* an As vacancy with added 2 F near the interface of Al2O3 on Ga-terminated GaAs(001), 1.7 Å into the GaAs from interface 1, the upper cation-terminated (001) face of GaAs against Al2O3: r²SCAN (remark: one site in one model; the defect moves or rebonds away from this site; includes a wider rearrangement of the stack; not checked against measurements) E_b relative to 2 free F atoms (positive if bound), at fixed charge q = 0 10.05 eV
* oxygen vacancy with 2 incorporated fluorine atoms near the interface of amorphous La₂O₃ on amorphous HfO₂, 0.5 angstroms inside the HfO₂ (amorphous) from interface 1: r²SCAN (remark: one site in one model; includes a wider rearrangement of the stack; not checked against measurements) E_b relative to 2 free F atoms (positive if bound), at fixed charge q = 0 13.80 eV, binding energy of 2 F relative to free atoms (positive = bound), with the Fermi level at the conduction band minimum of amorphous La₂O₃ 13.57 eV